| Crystal | Symmetry | Theory | Calculated largest eigenvalue gap in the neighborhood of the Fermi level [eV] | Calculated electronic gap between occupied and empty levels [eV] |
|---|---|---|---|---|
| SrSiO3 | Pm-3m | HSE06@PBE | 4.754 | 4.754 |